Formula  Symmetry  Case  Method  Remark  ²⁹Si a_iso [MHz]  Silicon-29 dipolar hyperfine coupling constant (A∥ − A_iso)/2 [MHz]
diamond cubic silicon  Fd-3m, #227  Ge–Zn complex (Ge_Si–Zn_Si), charge 0, spin 1, about Cs symmetry, nucleus: Si with 3 Si at 2.35 to 2.36 Å and 1 Ge at 2.40 Å, 2.4 Å from the atom with the most spin, mean of 2 alike  r2SCAN on HSE06 geometries  the ground state is unsure; the isotropic part lacks core polarization  -4.13  -2.43